Calculated properties

When InAg3O2 (R-3m) is calculated with r2SCAN+D3(BJ)-ATM, the DOS at EF is 0.116 states/eV per atom.

We ran PBE+D3(BJ) on AsTaF₈ (No. 65) (P = 1.5 GPa) (remark: doubtful) and found that its b lattice parameter is 7.165 Å.

When TaMo5N6 (C2/m) (+3% biaxial strain in the (001) plane) is calculated with LDA, the volume is 10.2 A^3/atom.

We ran LDA on La3FeAl2O9 (Cmmm) (+3% biaxial strain in the (001) plane) and found that its average DOS within approximately ±0.4 eV of the Fermi level is 0.155 states/eV per atom, its spin polarisation near the Fermi level is -66.07 % and its largest local spin magnetic moment μ_spin is 3.503 μ_B.